Within BEEF-vdW on rev-vdW-DF2 geometries, an ordered monolayer of the amine C10H6F17N (R-NH2 → RNH2*, R = 1H,1H,2H,2H-perfluorodecyl) on bare hexagonal La₂O₃(0001) (grafting density 2.49 molecules/nm², 1 per simulation cell) (remark: this kind of calculation missed its lab check; such changes were mostly too negative) is found to have a WF shift vs. uncoated substrate (flat-band vacuum-level step) of -0.58 eV.

An ordered monolayer of the carboxylic acid C13H23F3O2 (R-COOH → RCOO* + H*, R = 12,12,12-trifluorododecyl, H* on a surface anion) on bare rutile SnO₂(110) (grafting density 3.11 molecules/nm², 2 per simulation cell) was studied in rev-vdW-DF2 (remark: this kind of calculation missed its lab check; sensitive to the slab's thickness; such changes were mostly too negative), where its WF shift vs. uncoated substrate (flat-band vacuum-level step) equals -0.98 eV.

Within optB88-vdW on rev-vdW-DF2 geometries, an ordered monolayer of the thiol C12H26S (R-SH → RS* + ½ H2, R = dodecyl) on clean Ti(0001) (grafting density 5.39 molecules/nm², 2 per simulation cell) (remark: this kind of calculation missed its lab check; r2SCAN+rVV10's magnetism here may be an artefact; such changes were mostly too negative; noisy by about 0.05 eV; without spin, though the layer may be magnetic) is found to have a change in work function after coating (Δφ) of -2.10 eV.

An ordered monolayer of the alcohol C10H5F17O (R-OH → RO* + H*, R = 1H,1H,2H,2H-perfluorodecyl, H* on a surface anion) on pristine MgO(100) (grafting density 3.79 molecules/nm², 2 per simulation cell) was studied in r2SCAN+rVV10 on rev-vdW-DF2 geometries (remark: this kind of calculation missed its lab check; such changes were mostly too negative; protons moved, so the layer isn't quite the equation's product), where its WF shift vs. uncoated substrate (flat-band vacuum-level step) equals 1.26 eV.

Within BEEF-vdW on rev-vdW-DF2 geometries, an ordered monolayer of the phosphonic acid C6H7O3P (R-PO(OH)2 → RPO3H* + ½ H2, R = phenyl) on pristine TiC(100) (grafting density 4.29 molecules/nm², 2 per simulation cell) (remark: this kind of calculation missed its lab check; such changes were mostly too negative) is found to have a change in work function after coating (Δφ) of -0.36 eV.

Within rev-vdW-DF2, an ordered monolayer of the phosphonic acid C12H11O3P (R-PO(OH)2 → RPO3H* + H*, R = biphenyl-4-yl, H* on a surface anion) on clean wz-ZnO(10-10) surface (grafting density 2.39 molecules/nm², 2 per simulation cell) (remark: this kind of calculation missed its lab check; such changes were mostly too negative; protons moved, so the layer isn't quite the equation's product) is found to have a WF shift vs. uncoated substrate (flat-band vacuum-level step) of -0.10 eV.

Within optB88-vdW on rev-vdW-DF2 geometries, an ordered monolayer of the aminosilane C10H12F5NSi (O-H* + R-SiMe2(NMe2) → O-SiMe2R* + HNMe2, R = pentafluorophenyl) on α-quartz SiO₂(0001) slab with a geminal hydroxyl coverage of 9.7 OH/nm² (grafting density 1.95 molecules/nm², 2 per simulation cell) (remark: this kind of calculation missed its lab check; such changes were mostly too negative) is found to have a WF shift vs. uncoated substrate (flat-band vacuum-level step) of -0.15 eV.

Within r2SCAN+rVV10 on rev-vdW-DF2 geometries, an ordered monolayer of the phosphonic acid C6H2F5O3P (R-PO(OH)2 → RPO3H* + ½ H2, R = pentafluorophenyl) on clean Ta(110) (grafting density 3.26 molecules/nm², 2 per simulation cell) (remark: this kind of calculation missed its lab check; such changes were mostly too negative) is found to have a change in work function after coating (Δφ) of -1.44 eV.

Within BEEF-vdW on rev-vdW-DF2 geometries, an ordered monolayer of the phosphonic acid C11H23O3P (R-PO(OH)2 → RPO3H* + ½ H2, R = undec-10-enyl) on clean Cu(100) (grafting density 3.94 molecules/nm², 1 per simulation cell) (remark: this kind of calculation missed its lab check; such changes were mostly too negative) is found to have a change in work function after coating (Δφ) of -0.92 eV.